Simulation summary

Crystal, Space group, Method, Result
elpasolite Cs2CuF6K, -, HSE06 hybrid DFT, computed band gap 4.32 eV
WNiB, Cmcm, r2SCAN meta-GGA, volume 10.4 Å³/atom
Cs3S4Ta, "I-43m, No. 217", HSE06 hybrid DFT, computed band gap 3.67 eV
CdHgLa, "P6/mmm, No. 191", r2SCAN meta-GGA, density 9.35 g/cm³; energy above competing phases 5 meV/atom; cohesive energy 2.32 eV/atom; states at Fermi level 0.73 per eV per atom